First-principles data

rutile-type IrO₂(100)/wolframite-type ZnWO₄(010) junction | r2SCAN+rVV10 (remark: this method failed a lab check: work of separation) | work of separation per unit area: 1.05 J/m²
Al₀.₁₈₇₅Ga₀.₈₁₂₅N/In₀.₃₁₂₅Al₀.₁₈₇₅Ga₀.₅N heterojunction (substrate: GaN(101̄0)) | HSE06+SOC | conduction band offset ΔEc (positive if lower in the first layer): -0.735 eV | computed energy gap of the first layer: 3.50 eV | computed energy gap of the second layer: 2.47 eV
P solute in Al at 600 K | r2SCAN meta-GGA | grain boundary segregation free energy: -0.575 eV | lowest site segregation energy ΔE_seg: -0.778 eV | solute-induced volume change ΔV per solute atom: -1.71 Å3
cubic TiN(100)/cubic Na₂S(111) junction | r2SCAN+rVV10 (remark: this method failed a lab check: work of separation) | work of separation per unit area: 0.374 J/m²